NiIr3 (P4/mmm) / r2SCAN / average imaginary part of the interband relative permittivity (800–2500 nm): 82
Co₂Sr₃O₆ (C2, No. 5) / r2SCAN+U / number of electrons in occupied 3d states per Co atom: 7.0 / cobalt 3d band centre (filled states only, Fermi level at zero): -4.05 eV / number of electrons in occupied 2p states per O atom: 5.2 / oxygen 2p band centre (filled states only, Fermi level at zero): -2.69 eV
RbC₂O₂ (C2/m, No. 12) / r2SCAN / shortest C–O distance: 1.25 Å / shortest Rb–O distance: 2.85 Å
CoTbC (P4₂/mmc, No. 131) / r2SCAN / ρλ figure of merit along the worst transport axis: 136 ×10⁻¹⁶ Ω m²
InZnAu₁₄ (P4/mmm, No. 123) / r2SCAN / real part ε1 of the complex permittivity for 633 nm light: -13 / ε2 at 633 nm: 3.3
Zn₄Au₃MgCa₂ (P4̄m2, No. 115) / r2SCAN / optical reflectivity R at 450 nm: 67 % / optical reflectivity R at 550 nm: 75 % / optical reflectivity R at 633 nm: 79 % / optical reflectivity R at 650 nm: 78 %
Ga₆La₂Ca (P6/mmm, No. 191) / r2SCAN / cell volume per atom: 23.6 Å³ per atom
AuYCaTe₃ (P2₁/m, No. 11) / r2SCAN+rVV10 shifted to the HSE06 gap / calculated energy difference ΔE (absorption onset minus band gap): 0.11 eV / photon energy hν at the 10 per micron onset of direct absorption: 2.33 eV / direct-transition absorption coefficient α(589 nm): 5.8 per μm / ideal PCE at 0.5 μm absorber thickness (direct transitions only): 19.5 %